Calculated properties

Calculations on Pd2Ni3B2 (C2/m) with PET-OMat-S (machine-learned potential) yield a compression modulus of 204 GPa.
Calculations on Lu4AuCu2Ga (R-3m) (on the lattice of Sc4AuCu2Ga) with GGA-PBEsol yield a compression modulus of 143 GPa.
Calculations on Hg3Bi3Te5Se (Cm) with r²SCAN (remark: doubtful: the cells may differ in a second way, such as a distortion that only some of them made, so their differences needn't come from the stated change) yield a compression modulus of 32 GPa.
Calculations on Sr2ScO3F (P4/nmm) with SevenNet-l3i5 (machine-learned potential) yield a compression modulus of 93 GPa.
Calculations on YbNbO4 (I4_1/amd) with HSE yield a compression modulus of 147 GPa.
Calculations on LiBiS (P2_1/m) with DFT-LDA yield a compression modulus of 27 GPa.
With HSE, we obtain for Mg4LaAl3 (P4/mmm) (on the lattice of Mg4LaGa3) a compression modulus of 61 GPa.
Calculations on V11Fe (Immm) with GGA-PBEsol yield a compression modulus of 207 GPa.
Calculations on YAlSi2 (P-3m1) with DFT-LDA yield a compression modulus of 92 GPa.
Calculations on CsRb3Gd4Te8 (R-3m) with HSE yield a compression modulus of 28 GPa.
With GGA-PBEsol, we obtain for Na2YAsO4 (P2/m) a compression modulus of 94 GPa.
Calculations on Co7Pd (Imm2) with EAM (force field) yield a compression modulus of 185 GPa.